DFT results

DFT (LDA) predicts that C5FeS5 (C2/c) has a reciprocal of the direction-averaged inverse hole effective mass of 1.525 m0. TASK gives β-quartz germanium dioxide (P6_222) (remark: doubtful) a reciprocal of the direction-averaged inverse hole effective mass of 3.699 m0.